Relaxed structures from a DFT study of Au on B's site at the B core of the 30° Shockley partial in BAs (F-43m)

They can include metastable forms and reference structures, such as a clean host or a free molecule. Learned potentials proposed many of the starting structures, and made any amorphous part.

The defect in the dipole's cell (As288AuB287, charge +1, net moment 1 μB), relaxed in r2SCAN:
576
Lattice="18.0959 -16.6167 0.8433 17.1672 16.6167 -0.6945 0 0 13.5337" pbc="T T T"
As 10.553 7.954 -0.284
B 12.532 8.631 -0.178
B 24.258 8.638 -0.205
As 12.56 10.715 -0.165
B 14.578 3.103 -0.063
As 14.529 5.174 -0.12
As 20.398 5.176 -0.093
B 16.484 5.863 -0.095
B 22.336 5.875 -0.134
As 16.468 7.934 -0.107
As 22.318 7.936 -0.143
B 18.423 8.623 -0.099
As 18.431 10.694 -0.074
B 14.537 11.395 -0.086
B 20.382 11.382 -0.092
As 18.507 2.412 -0.025
B 20.442 3.109 -0.05
As 14.594 13.472 -0.002
As 20.41 13.453 -0.035
B 16.564 14.169 0.015
As 10.906 -0.386 0.15
B 12.799 0.333 0.073
B 10.94 -2.471 0.257
B 9.052 -5.302 0.407
B 26.619 -5.154 0.405
As 9.054 -3.281 0.4
As 7.091 -5.936 0.504
B 5.181 -2.474 0.613
As 5.231 -0.372 0.746
Au 28.604 -2.359 0.763
B 3.348 0.353 0.834
As 34.782 -0.353 0.987
B 32.864 0.354 1.044
As 3.549 2.436 1.012
B 5.555 3.113 1.083
As 5.596 5.192 1.152
B 29.119 3.205 1.333
As 29.142 5.252 1.344
B 7.583 5.86 1.31
As 28.88 -0.052 1.35
B 9.569 8.686 1.364
As 9.649 2.366 1.494
As 27.17 2.576 1.515
As 11.565 5.172 1.485
As 23.321 5.194 1.545
B 25.25 5.916 1.455
As 13.521 7.942 1.531
As 25.238 7.963 1.459
As 21.433 2.42 1.642
B 11.608 3.092 1.557
B 23.358 3.128 1.585
As 17.471 5.173 1.606
B 13.531 5.864 1.55
B 19.418 5.863 1.598
As 19.398 7.931 1.588
B 15.487 8.628 1.58
B 21.345 8.62 1.561
As 15.506 10.703 1.609
As 21.345 10.682 1.58
B 17.468 11.393 1.629
As 25.405 -0.28 1.742
B 21.527 0.349 1.719
As 15.575 2.411 1.655
B 17.519 3.103 1.654
As 17.515 13.468 1.699
B 19.469 14.163 1.684
As 8.096 -0.564 1.75
As 13.746 -0.361 1.799
As 19.595 -0.349 1.751
B 9.906 0.314 1.807
B 15.676 0.341 1.764
As 15.795 -14.165 1.875
B 17.754 -13.471 1.857
As 17.799 -11.399 1.915
B 19.761 -10.712 1.926
As 19.776 -8.637 1.947
B 15.867 -7.941 1.949
As 15.849 -5.875 1.933
B 17.794 -5.184 1.917
As 17.746 -3.114 1.865
As 23.632 -3.091 1.945
B 13.837 -2.432 1.883
B 19.688 -2.42 1.858
B 13.919 -10.69 1.973
As 13.921 -8.629 1.985
B 21.74 -7.952 1.983
As 21.728 -5.873 1.96
B 11.945 -5.21 1.994
B 23.692 -5.174 2.013
As 11.913 -3.143 1.95
B 25.587 -2.349 1.967
As 25.694 -8.653 2.122
B 10.022 -7.978 2.087
As 10.015 -5.929 2.091
B 8.072 -2.569 2.083
As 27.675 -5.81 2.166
B 6.12 -5.254 2.219
B 27.136 0.636 2.248
As 6.133 -3.202 2.255
B 29.687 -5.161 2.353
B 6.35 0.318 2.414
As 2.393 -0.359 2.51
As 29.925 -3.085 2.625
B 31.835 -2.414 2.598
B 0.476 0.354 2.565
As 31.932 -0.322 2.744
As 6.557 2.387 2.767
B 30.074 0.449 2.885
As 30.102 2.525 2.99
As 8.579 5.142 3.047
B 8.579 3.031 3.088
B 10.554 5.86 3.137
B 28.168 5.933 3.057
As 10.554 7.963 3.097
B 26.197 3.309 3.174
As 26.204 5.309 3.151
B 22.343 5.874 3.248
As 22.322 7.936 3.24
B 12.532 8.637 3.204
B 24.266 8.628 3.18
As 12.56 10.729 3.233
As 12.619 2.402 3.298
As 24.321 2.462 3.284
B 14.573 3.101 3.321
B 20.45 3.107 3.332
As 14.526 5.173 3.262
As 20.403 5.175 3.289
B 16.483 5.863 3.288
As 16.469 7.935 3.275
B 18.424 8.624 3.284
As 18.436 10.696 3.309
B 14.542 11.404 3.307
B 20.389 11.385 3.291
As 20.426 13.458 3.347
As 22.471 -0.336 3.448
B 18.611 0.342 3.437
B 24.358 0.37 3.385
As 18.514 2.412 3.356
As 14.646 13.481 3.426
B 16.593 14.175 3.429
As 18.708 -14.172 3.537
B 16.758 -2.423 3.545
As 16.679 -0.352 3.459
B 12.74 0.333 3.476
B 20.683 -13.475 3.555
B 14.869 -13.436 3.602
As 14.892 -11.375 3.646
As 20.736 -11.402 3.618
B 16.839 -10.695 3.619
As 16.845 -8.628 3.637
B 18.797 -7.943 3.635
As 18.781 -5.873 3.618
B 14.868 -5.188 3.625
B 20.734 -5.184 3.634
As 14.824 -3.12 3.576
As 20.681 -3.113 3.576
B 10.926 -2.459 3.643
B 22.622 -2.405 3.597
As 10.809 -0.393 3.554
B 22.712 -10.721 3.675
As 22.733 -8.637 3.691
B 12.945 -7.947 3.689
As 12.93 -5.886 3.675
As 24.714 -5.847 3.738
As 26.727 -3.02 3.748
As 11.003 -8.642 3.757
B 24.708 -7.946 3.78
B 9.028 -5.238 3.796
B 26.693 -5.123 3.824
As 9.016 -3.171 3.792
As 7.09 -5.932 3.888
B 5.212 -2.477 3.994
As 5.347 -0.39 4.104
B 27.216 0.596 4.056
B 28.778 -2.357 4.17
B 3.421 0.344 4.19
As 34.773 -0.348 4.403
As 3.564 2.431 4.387
As 28.991 -0.28 4.474
B 32.855 0.371 4.466
B 5.561 3.107 4.455
As 5.601 5.189 4.53
B 29.133 3.226 4.691
As 29.145 5.262 4.724
B 7.584 5.856 4.691
As 27.211 2.543 4.753
B 9.567 8.667 4.756
As 9.622 2.355 4.883
B 11.594 3.082 4.941
As 11.558 5.166 4.867
As 23.317 5.198 4.939
B 13.527 5.858 4.931
B 25.246 5.924 4.873
As 13.52 7.939 4.911
As 25.237 7.969 4.865
B 21.344 8.618 4.944
As 25.514 -0.272 5.011
As 15.578 2.409 5.033
As 21.427 2.422 5.035
B 17.52 3.103 5.034
B 23.35 3.132 4.979
As 17.472 5.172 4.987
B 19.418 5.863 4.979
As 19.399 7.929 4.97
B 15.488 8.623 4.963
As 15.509 10.698 4.994
As 21.343 10.679 4.966
B 17.473 11.391 5.014
B 15.686 0.34 5.131
B 21.509 0.35 5.129
As 17.537 13.465 5.09
B 19.486 14.163 5.071
B 17.758 -13.465 5.249
B 19.684 -2.42 5.245
As 13.763 -0.361 5.162
As 19.585 -0.349 5.154
B 9.797 0.301 5.244
As 15.801 -14.157 5.272
As 17.802 -11.394 5.301
B 19.764 -10.706 5.312
As 19.781 -8.632 5.331
B 15.867 -7.939 5.334
As 15.848 -5.873 5.318
As 21.739 -5.865 5.342
B 17.793 -5.183 5.301
As 11.915 -3.144 5.326
As 17.743 -3.113 5.251
As 23.68 -3.078 5.315
B 13.838 -2.432 5.26
B 25.654 -2.339 5.341
B 13.921 -10.684 5.355
As 13.923 -8.626 5.37
B 21.746 -7.944 5.367
B 11.947 -5.21 5.372
B 23.706 -5.162 5.394
As 25.696 -8.658 5.506
B 10.022 -7.977 5.463
As 10.017 -5.931 5.456
As 27.678 -5.846 5.568
B 6.116 -5.26 5.608
B 8.046 -2.564 5.55
As 6.12 -3.211 5.656
B 29.663 -5.182 5.753
As 29.715 -3.095 5.871
B 31.715 -2.423 5.938
As 8.037 -0.56 5.913
As 2.427 -0.36 5.875
B 6.236 0.335 5.856
B 0.511 0.356 5.934
As 31.819 -0.33 6.136
B 29.866 0.398 6.246
As 6.531 2.397 6.162
As 30.037 2.479 6.353
As 8.573 5.139 6.433
B 28.171 5.921 6.441
B 8.568 3.033 6.476
B 26.265 3.13 6.535
As 26.238 5.21 6.527
B 10.552 5.85 6.522
As 10.554 7.947 6.481
As 14.53 5.168 6.641
B 22.335 5.876 6.634
As 22.318 7.937 6.625
B 12.531 8.626 6.584
B 24.257 8.64 6.566
As 12.552 10.71 6.602
B 24.504 0.383 6.736
As 12.628 2.401 6.676
As 18.506 2.413 6.741
As 24.345 2.444 6.658
B 14.579 3.099 6.7
B 20.44 3.11 6.717
As 20.397 5.177 6.673
B 16.485 5.86 6.67
As 16.47 7.931 6.658
B 18.425 8.621 6.667
As 18.435 10.691 6.694
B 14.529 11.396 6.681
B 20.385 11.381 6.677
As 20.418 13.452 6.737
As 16.658 -0.352 6.846
As 22.552 -0.335 6.81
B 12.798 0.332 6.838
B 18.586 0.342 6.824
As 14.587 13.473 6.764
B 16.562 14.169 6.787
As 18.721 -14.171 6.918
B 20.693 -13.477 6.934
B 16.747 -2.423 6.927
As 10.905 -0.387 6.916
B 14.832 -13.461 6.985
As 14.875 -11.391 7.03
As 20.739 -11.403 6.999
B 16.829 -10.705 7.003
As 16.841 -8.634 7.02
B 18.796 -7.945 7.018
As 18.782 -5.872 6.999
B 14.861 -5.188 7.009
B 20.738 -5.182 7.013
As 14.815 -3.12 6.959
As 20.693 -3.108 6.951
B 10.939 -2.471 7.023
B 22.65 -2.406 6.963
B 22.715 -10.726 7.056
As 10.996 -8.643 7.143
As 22.733 -8.641 7.073
B 12.94 -7.949 7.074
As 12.923 -5.887 7.059
As 24.707 -5.853 7.123
B 24.706 -7.951 7.163
B 9.052 -5.301 7.175
B 26.681 -5.13 7.21
As 9.054 -3.282 7.168
As 26.686 -3.016 7.154
As 7.091 -5.935 7.273
B 5.187 -2.474 7.383
B 28.706 -2.371 7.537
As 5.233 -0.372 7.515
B 3.35 0.353 7.604
As 34.781 -0.353 7.755
B 32.863 0.356 7.812
As 3.55 2.435 7.78
B 5.554 3.111 7.85
As 5.595 5.188 7.919
As 28.857 -0.298 7.956
B 29.113 3.187 8.092
As 29.138 5.236 8.11
B 7.58 5.851 8.077
B 9.564 8.653 8.137
As 11.564 5.164 8.249
B 25.249 5.915 8.225
As 25.238 7.962 8.229
As 9.648 2.363 8.26
As 27.18 2.521 8.273
B 11.607 3.087 8.323
As 23.319 5.195 8.312
B 13.534 5.849 8.309
As 13.526 7.919 8.284
B 15.487 8.62 8.343
B 21.344 8.62 8.328
As 21.346 10.681 8.348
As 15.574 2.41 8.421
As 21.429 2.422 8.408
B 17.518 3.102 8.421
B 23.354 3.13 8.351
As 17.47 5.172 8.373
B 19.417 5.863 8.365
As 19.399 7.929 8.356
As 15.505 10.696 8.369
B 17.466 11.389 8.395
As 8.096 -0.565 8.517
As 19.589 -0.349 8.515
As 25.391 -0.294 8.512
B 15.675 0.34 8.53
B 21.52 0.351 8.482
As 17.512 13.464 8.461
B 19.468 14.162 8.452
As 15.796 -14.17 8.643
B 17.754 -13.472 8.625
As 17.738 -3.115 8.625
B 13.835 -2.432 8.65
B 19.675 -2.421 8.613
As 13.745 -0.361 8.565
B 9.905 0.312 8.574
As 17.799 -11.401 8.682
B 13.913 -10.697 8.74
B 19.761 -10.713 8.693
As 19.776 -8.638 8.713
B 21.74 -7.952 8.748
B 15.863 -7.944 8.716
As 15.845 -5.877 8.699
As 21.729 -5.874 8.724
B 17.79 -5.185 8.681
As 11.912 -3.143 8.718
As 23.649 -3.096 8.701
B 25.605 -2.36 8.749
As 13.918 -8.635 8.752
B 11.944 -5.21 8.762
B 23.691 -5.176 8.777
As 25.691 -8.666 8.89
B 10.021 -7.977 8.857
As 10.015 -5.929 8.86
As 27.673 -5.865 8.944
B 8.073 -2.57 8.851
B 6.121 -5.254 8.988
As 6.136 -3.202 9.025
B 27.163 0.563 8.954
B 29.663 -5.211 9.121
As 29.707 -3.128 9.186
B 6.35 0.316 9.183
B 31.714 -2.444 9.303
As 2.389 -0.361 9.278
B 0.469 0.35 9.332
As 31.903 -0.359 9.487
As 6.556 2.383 9.534
B 30.022 0.338 9.589
As 30.079 2.446 9.723
As 8.576 5.132 9.814
B 28.166 5.921 9.82
B 8.577 3.025 9.855
B 26.205 3.279 9.922
As 26.206 5.287 9.913
B 10.552 5.843 9.905
As 10.551 7.936 9.863
B 24.265 8.628 9.947
As 24.317 2.458 10.044
As 14.526 5.171 10.029
B 22.342 5.873 10.016
As 16.468 7.933 10.042
As 22.321 7.935 10.008
B 12.537 8.591 9.953
As 12.563 10.653 9.953
B 24.342 0.37 10.144
As 12.619 2.401 10.066
As 18.512 2.413 10.123
B 14.573 3.099 10.089
B 20.448 3.107 10.099
As 20.402 5.175 10.056
B 16.482 5.861 10.055
B 18.423 8.622 10.05
As 18.434 10.694 10.075
B 14.526 11.38 10.064
B 20.387 11.384 10.058
As 14.583 13.458 10.136
As 20.424 13.457 10.113
As 16.677 -0.352 10.226
As 22.457 -0.338 10.207
B 12.74 0.332 10.244
B 18.609 0.342 10.203
B 16.556 14.166 10.171
As 18.704 -14.177 10.304
B 20.68 -13.479 10.322
As 14.823 -3.121 10.343
As 20.656 -3.117 10.323
B 16.756 -2.423 10.31
B 22.585 -2.412 10.326
As 10.809 -0.393 10.322
B 14.847 -13.468 10.362
As 14.879 -11.398 10.41
As 20.731 -11.407 10.385
B 16.828 -10.708 10.384
B 22.708 -10.728 10.441
As 16.838 -8.638 10.402
B 18.791 -7.95 10.4
As 12.929 -5.889 10.442
As 18.772 -5.879 10.381
B 14.866 -5.19 10.392
B 20.722 -5.19 10.393
B 10.926 -2.459 10.412
As 11.003 -8.65 10.524
As 22.726 -8.646 10.456
B 12.943 -7.951 10.455
B 24.699 -7.961 10.546
As 24.696 -5.866 10.501
As 26.669 -3.048 10.515
B 9.028 -5.237 10.564
B 26.673 -5.152 10.581
As 9.017 -3.171 10.561
As 7.09 -5.932 10.656
B 5.211 -2.478 10.761
B 27.216 0.542 10.781
B 28.721 -2.421 10.866
As 5.345 -0.392 10.872
B 3.417 0.341 10.956
As 34.751 -0.358 11.163
As 28.971 -0.349 11.229
B 32.823 0.343 11.225
As 3.56 2.427 11.154
B 5.558 3.102 11.222
As 5.596 5.182 11.297
B 29.127 3.185 11.436
As 27.207 2.5 11.505
As 29.143 5.236 11.482
B 7.579 5.845 11.458
B 9.557 8.645 11.519
As 11.558 5.163 11.638
B 25.248 5.917 11.631
As 25.238 7.963 11.628
As 9.621 2.354 11.651
B 11.594 3.081 11.71
B 23.351 3.13 11.741
As 23.317 5.196 11.704
B 13.528 5.855 11.701
B 19.417 5.863 11.747
As 13.52 7.932 11.678
As 19.397 7.929 11.738
B 15.486 8.621 11.729
B 21.342 8.618 11.711
As 21.341 10.679 11.733
As 25.485 -0.289 11.758
As 15.578 2.411 11.802
As 21.427 2.421 11.801
B 17.52 3.103 11.802
As 17.471 5.172 11.755
As 15.506 10.696 11.755
B 17.468 11.389 11.776
As 17.515 13.462 11.84
B 19.472 14.161 11.829
As 13.764 -0.36 11.93
As 19.582 -0.35 11.921
B 15.686 0.34 11.9
B 21.506 0.349 11.893
As 15.785 -14.178 12.033
B 17.745 -13.476 12.014
As 17.74 -3.115 12.016
As 23.582 -3.1 12.034
B 13.84 -2.432 12.028
B 19.68 -2.422 12.006
B 25.498 -2.366 12.032
B 9.797 0.301 12.012
As 17.793 -11.404 12.066
B 13.916 -10.697 12.118
B 19.755 -10.715 12.077
As 13.919 -8.635 12.135
As 19.771 -8.642 12.096
B 21.733 -7.958 12.131
B 15.864 -7.945 12.1
As 15.846 -5.877 12.085
As 21.717 -5.881 12.103
B 11.947 -5.211 12.139
B 17.79 -5.186 12.067
B 23.673 -5.182 12.148
As 11.917 -3.144 12.094
B 10.022 -7.98 12.227
As 10.017 -5.932 12.222
As 25.685 -8.675 12.272
As 27.656 -5.878 12.319
B 8.045 -2.563 12.317
B 6.115 -5.26 12.374
As 29.774 -3.286 12.41
As 6.119 -3.211 12.422
B 29.676 -5.299 12.463
As 2.419 -0.362 12.638
B 6.235 0.335 12.622
B 31.701 -2.459 12.69
As 8.036 -0.559 12.678
B 0.5 0.35 12.695
As 31.797 -0.357 12.908
As 6.53 2.397 12.929
B 29.85 0.371 13.021
As 30.032 2.479 13.116
B 8.568 3.034 13.244
As 8.573 5.14 13.201
B 28.173 5.912 13.199
B 26.263 3.124 13.291
As 26.239 5.207 13.286
B 10.552 5.854 13.292
As 12.629 2.403 13.445
As 24.344 2.441 13.421
B 24.507 0.382 13.499
As 16.66 -0.353 13.614
As 22.551 -0.338 13.575
B 18.589 0.341 13.592
As 18.714 -14.177 13.682
B 14.828 -13.469 13.749
B 20.686 -13.482 13.7
As 14.818 -3.12 13.728
As 20.683 -3.11 13.72
B 16.752 -2.424 13.697
B 22.633 -2.408 13.726
As 14.872 -11.395 13.795
As 20.733 -11.41 13.765
B 16.826 -10.709 13.769
B 22.706 -10.736 13.822
As 22.719 -8.656 13.839
As 16.839 -8.636 13.787
B 12.941 -7.952 13.838
B 18.793 -7.948 13.785
As 12.924 -5.889 13.825
As 18.779 -5.875 13.767
B 14.863 -5.19 13.776
B 20.734 -5.185 13.781
As 26.38 -3.074 13.762
As 10.998 -8.648 13.905
B 24.686 -7.975 13.928
As 24.668 -5.89 13.879
